Computed values

With HSE06, we obtain for the (100) surface of Ti4Nb4Zn (I4/mmm) (14.0 Å film) a calculated Eg of 0.0 eV.
Calculations on Nb₃Cr(110) surface (#225) (thickness t = 6.7 Å) with HISS yield a calculated Eg of 0.0 eV.
With r2SCAN, we obtain for the (110) surface of Ni2AgAl3 (P4/mmm) (6.1 Å film) a calculated Eg of 0.0 eV.
Calculations on Mo₂W₂Cr₉ (#160) with HSEsol yield a calculated Eg of 0.0 eV.
Calculations on FeSc₂Si₂ (#71) with PBEsol yield a calculated Eg of 0.0 eV.
With HISS, we obtain for MoCo₂Al (#123) a calculated Eg of 0.0 eV.
Calculations on the (100) surface of Pb2Sn2SeTe3 (C2/m) (7.3 Å film) with HSE06 yield a calculated Eg of 0.0 eV.
With optB86b-vdW, we obtain for Ag₃Te(0001) surface (#194) (thickness t = 9.5 Å) a calculated Eg of 0.0 eV.